| compound | system | functional | remark | reaction threshold energy from thermochemistry at 0 K [eV] |
|---|---|---|---|---|
| polar dissociation of an isolated HfF$_{2}$Cl$_{2}$ molecule to HfFCl$_{2}$⁺ and F⁻ by electron impact | - | CCSD(T)//ωB97X-D3(BJ) | not checked against measurements | 11.44 |
| dissociative ionization of gas-phase TiFCl by electron impact to give TiF⁺ + Cl + 2e⁻ | - | ωB97M-V//ωB97X-D3(BJ) | not checked against measurements | 11.79 |
| the gas-phase dissociative electron attachment e⁻ + CF3COOH → CF2C(O)OH + F⁻ | parent molecule: trifluoroacetic acid | PBE0-D3(BJ)//ωB97X-D3(BJ) | not checked against measurements | 1.59 |
| gas-phase ion-pair formation e⁻ + InF3(py) → InF2(py)⁺ + F⁻ + e⁻ | py: pyridine | r²SCAN-D4//ωB97X-D3(BJ) | not checked against measurements | 8.40 |
| dissociative ionization of gas-phase CoH(CO) by electron impact to give Co(CO)⁺ + H + 2e⁻ | - | B2GP-PLYP-D3(BJ)//ωB97X-D3(BJ) | not checked against measurements | 9.85 |
| the gas-phase dissociative ionization e⁻ + SiHFClI → SiFClI⁺ + H + 2 e⁻ | - | ωB97M-V//ωB97X-D3(BJ) | not checked against measurements | 11.63 |
| gas-phase dissociative ionization e⁻ + Ti(OEt)4 → Ti(OEt)3⁺ + OEt + 2 e⁻ | - | r²SCAN-D4//ωB97X-D3(BJ) | not checked against measurements; a structure keeps a stray imaginary mode | 10.26 |
| ionizing collision of an electron with a free VOF$_{2}$ molecule producing VOF + F⁺ + 2e | - | CCSD(T)//ωB97X-D3(BJ) | not checked against measurements; some of this molecule's thresholds have a large triples correction | 23.15 |
| gas-phase dissociative ionization e⁻ + SeH(vinyl) → SeH + C2H3⁺ + 2 e⁻ | - | CCSD(T)//ωB97X-D3(BJ) | not checked against measurements | 11.69 |
| gas-phase dissociative electron attachment e⁻ + Zn(OH)(hfac) → Zn(OH)⁻ + hfac | hfac: hexafluoroacetylacetonato | ωB97M-V//ωB97X-D3(BJ) | not checked against measurements | 2.70 |
| gas-phase dissociative ionization e⁻ + Hf(SiH3)(OMe)3 → Hf(OMe)3 + SiH3⁺ + 2 e⁻ | - | PBE0-D3(BJ)//ωB97X-D3(BJ) | not checked against measurements | 11.07 |
| gas-phase dissociative electron attachment e⁻ + SnMe(NMe2)3 → SnMe(NMe2)2⁻ + NMe2 | - | PBE0-D3(BJ)//ωB97X-D3(BJ) | not checked against measurements | 0.50 |